Simulation summary

Task: estimate the r²SCAN result for γ-N4Si3.
Answer: static dielectric constant 12.0
When N4Si3 (amorphous) is measured, the static permittivity is 7.5.

Task: estimate the PBE result for rhombohedral Al4C2Si in No. 160.
Answer: lattice constant a 3.231 Å, lattice constant c 32.74 Å, density 2.694 g/cm³ and mean distance to the nearest neighbour 2.138 Å

Q: What does PBEsol give for Ni4Bi3Sb in P-6m2 (+3% uniaxial strain along [1-100])?
A: The density of states within about 0.2 eV of the Fermi level is 0.645 states/eV per atom, the energy relative to the unstrained cell is 4.875 meV/atom and the uniaxial stress, positive in tension is 2.921 GPa.

Task: estimate the PBEsol result for Fe3Ge in Pm-3m (-1.5% uniaxial strain along [110], other dimensions held).
Answer: magnetic moment 1.55 μB/atom
In the lab, unstrained Fe3Ge (cubic L1_2 (ε1), Pm-3m) shows a saturation moment per atom of 1.65 μB (0 K).

Task: estimate the PET-OMat-S (machine-learned potential) result for wurtzite HgS in P63mc.
Answer: bulk modulus 50 GPa
Experimentally, HgS (phase not stated) has a bulk modulus of 68.6 GPa.

Q: What does PBE+U give for monoclinic Mn3O8Zn2 in No. 12?
A: The formation energy is -1.83 eV/atom.

Q: What does PBE give for rhombohedral BiO3Ru in No. 161 ((0001) plane strained biaxially by -3.6%)?
A: The density of states within about 0.2 eV of the Fermi level is 0.792 states/eV per atom, the energy relative to the unstrained cell is 21.21 meV/atom and the mean in-plane stress, positive in tension is -5.505 GPa.

Q: What does PET-OMat-S (machine-learned potential) give for monoclinic Hf3NiSi4 in No. 6?
A: The bulk modulus is 117 GPa.